Simulation summary

Formula  Space group  System  Functional  Remark  Result
FeNi  R3̄m  (112̄0) slab, 7.4-Å-thick slab  PBEsol  -  D(E) averaged from about 0.2 eV below to about 0.2 eV above EF 1.022 states/eV per atom; spin polarization near EF -67.79 %; largest on-site spin moment 2.917 μB
Mg10CdPb  P-62m  (10-10) surface, 4.8 Å film  LDA  doubtful  D(E) averaged from about 0.2 eV below to about 0.2 eV above EF 0.670 states/eV per atom
MnFe5  P2/m  (100) surface, 7.2 Å film  PBEsol  doubtful  D(E) averaged from about 0.2 eV below to about 0.2 eV above EF 1.097 states/eV per atom; spin polarization near EF -1.70 %; largest on-site spin moment 2.639 μB
Al2Cu  P2/m  -  PBE  -  D(E) averaged from about 0.2 eV below to about 0.2 eV above EF 0.282 states/eV per atom
rutile-type WO₂  -  (001) slab, 4.0-Å-thick slab  PBE  -  D(E) averaged from about 0.2 eV below to about 0.2 eV above EF 0.278 states/eV per atom
NbZrC₂  R3̄m  (112̄0) slab, 6.4-Å-thick slab  PBE  -  D(E) averaged from about 0.2 eV below to about 0.2 eV above EF 0.430 states/eV per atom
AlCoMnSi  F4̄3m  -  PBEsol  doubtful  D(E) averaged from about 0.2 eV below to about 0.2 eV above EF 0.725 states/eV per atom
Ni₃Pt  C2/c  (001) slab, 5.5-Å-thick slab  LDA  -  D(E) averaged from about 0.2 eV below to about 0.2 eV above EF 1.742 states/eV per atom; spin polarization near EF -71.58 %; largest on-site spin moment 0.779 μB
alpha-WSi₂  -  -  LDA  -  D(E) averaged from about 0.2 eV below to about 0.2 eV above EF 0.093 states/eV per atom
TlAuP2  R3m  (11-20) surface, 4.0 Å film  PBE+D3  -  D(E) averaged from about 0.2 eV below to about 0.2 eV above EF 0.497 states/eV per atom
CuLaSb₂  P4/nmm  (100) slab, 8.7-Å-thick slab  r2SCAN+rVV10  -  D(E) averaged from about 0.2 eV below to about 0.2 eV above EF 0.340 states/eV per atom
Ag₄SrSb₂  R3̄m  (101̄0) slab, 5.4-Å-thick slab  r2SCAN  doubtful  D(E) averaged from about 0.2 eV below to about 0.2 eV above EF 0.455 states/eV per atom